We ran r2SCAN+rVV10 on one Re atom on free-standing monolayer h-BN with an isolated B vacancy, rim-substituted by 3 O atoms (remark: this method missed its lab check; the top is a crossing of two electronic states) and found that its energy change on moving one Re atom from the bulk to the transition state for crossing the sheet is 9.43 eV and its transition-state energy for passing through the sheet, relative to an adatom on the pristine sheet is 1.69 eV.
When one Re atom on free-standing graphene with a single C vacancy whose 3 rim atoms are replaced by N is calculated with r2SCAN+rVV10 (remark: this method missed its lab check; a lower state that displaces an atom of the sheet isn't counted), the formation energy at the most stable site, referenced to bulk Re is 3.54 eV and the most favorable site energy, adatom on the perfect sheet as reference is -4.26 eV.
When one Re atom on a free-standing pristine HfS2 monolayer with the octahedral 1T structure is calculated with r2SCAN+rVV10 (remark: this method missed its lab check; may not be converged), the formation energy at the most stable site, referenced to bulk Re is 4.12 eV and the energy change on moving one Re atom from the bulk to the transition state for crossing the sheet is 6.02 eV.